DFT results

aqueous half-reaction [Au(OH)(H2O)3]²⁺ + 2 e⁻ ⇌ [Au(OH)(H2O)] + 2 H2O by PBE0-D3(BJ)/SMD//B3LYP-D4 with no outer waters and a literature proton hydration energy (remark: the same calculation in ωB97M-V/SMD missed its lab check; the method's mean absolute error on like measurements is 0.38 V) → standard reduction potential vs SHE 1.64 V
clean p(2×2)-reconstructed Si(100) surface with asymmetric (buckled) dimers after uptake of 3.4 HCl/nm², reaction HCl(g) → HCl(surface, split or whole), 1.18 nm² supercell by rev-vdW-DF2//r2SCAN+rVV10 (remark: r2SCAN+rVV10 missed its lab check on metals) → mean reaction energy (from zero up to this coverage) -2.73 eV, mean reaction energy (from 1.7 per nm² up to this coverage) -2.77 eV
a-InGaZnO4 (low density, 5.24 g/cc), Zn atom (neighbours O at 1.97, 1.98, 2.04 and 2.11 Å; H at 1.69 Å; nearest metal Zn at 2.93 Å; 1.69 Å from the defect) at interstitial H (charge 0; as H on metal; nearest metals Zn at 1.7 Å, In at 2.2 Å, Zn at 2.5 Å, Ga at 2.8 Å and In at 3.1 Å) by r²SCAN (remark: a learned potential made the glass; the structure isn't a minimum in HSE06; this form is never the stable one in HSE06) → net s spin on the atom (in its PAW sphere) -0.013 electrons, net p spin on the atom (in its PAW sphere) -0.004 electrons, net d spin on the atom (in its PAW sphere) 0.096 electrons
OH-terminated wz-CoO(0001), 5.7 bridge-bonded OH per nm², a model for cobalt's native oxide, reaction HfCl4 → HfCl3* + Cl*, surface cell area 1.40 nm² by rev-vdW-DF2//r2SCAN+rVV10 (remark: r2SCAN+rVV10 missed its lab check on barriers; this method nearly closes the oxide's gap) → transition-state energy (relative to the separated reactants) -2.34 eV
clean (010) face of orthorhombic NiSi (Pnma, shortest axis b), surface Ni atom (bonded to 4 Si, and to O of the adsorbate; 0.1 Å above the adsorbate-free surface's top heavy atom) beside intact adsorbed EtCOOH, θ = 0.89 nm⁻² by RPBE ΔSCF on r2SCAN+rVV10 geometries (remark: its lab check passed, but had no case like this; the thin slab distorts; the surface is metastable, as it has a lower form; at best metastable, as a reacted form is lower; a bond of the surface opens) → core-level Ni 2p3/2 binding-energy shift (relative to the substrate's own line) -0.90 eV
Sc-doped wurtzite AlN with Sc on 50% of cation sites, confined to alternate (0001) planes, zero stress, Al24Sc24N48 supercell, homogeneous polarization switching via the layered hexagonal phase by r2SCAN+rVV10 → volume per cation site (at the transition state) 23.47 Å³, c/a ratio (at the transition state) 1.274, calculated band gap (at the transition state) 2.5 eV
decomposition of surface-bound CHCHCHCHC to surface-bound CHCCHCHC and hydrogen adatom on Ni(111) by harmonic transition-state theory on optB88-vdW//rev-vdW-DF2 (remark: the same calculation in rev-vdW-DF2 missed its lab check on barriers) → log10 of the forward rate constant in s⁻¹ (200 °C) 6.6, log10 of the forward rate constant in s⁻¹ (300 °C) 7.8, log10 of the forward rate constant in s⁻¹ (400 °C) 8.7, log10 of the backward rate constant in s⁻¹ (300 °C, per site at unit coverages) 4.5
gas-phase ion-pair formation e⁻ + SnMeI3 → SnI3⁻ + CH3⁺ + e⁻ by CCSD(T)//ωB97X-D3(BJ) (remark: not checked against measurements) → thermochemical threshold energy at 0 K 8.54 eV
the gas-phase reaction CoMe(CO)4 → CoMe(CO)3 + CO by r2SCAN-D4//PBE0-D3(BJ) (remark: this method missed its lab check; a ground state's spin is unsure) → bond dissociation enthalpy at 298 K 155.7 kJ/mol
zinc-blende-type GaN alloyed with Mg and Ti at cation fractions of 16.7% and 16.7%, respectively, relaxed lattice parameters and positions (zero stress), one Ga32Mg8Ti8N48 SQS, no configurational averaging by r2SCAN+rVV10 → volume per cation site 23.37 Å³
indium gallium oxide (amorphous, 1 In per 5 Ga), O atom (bonded to 1 In and 2 Ga at 1.84 to 2.30 Å), quenched, defect-free, sample ID 1 by r²SCAN (remark: such values missed their lab check; a learned potential made the glass) → quadrupole coupling C_Q of ¹⁷O 4.41 MHz, field-gradient asymmetry η 0.88
otherwise H-passivated 4H-SiC(0001) surface with bilayer-high steps, reaction H2O(g) → OH* + H* (dissociative adsorption; OH goes to the Si atom and H to the C atom) at an atom of a step's edge and the lower terrace's nearest (bare C and bare Si), 2.62 nm² supercell by HSE06-D3(BJ)//r2SCAN+rVV10 (remark: not checked against measurements) → reaction energy (from the separated reactants to the product) -4.77 eV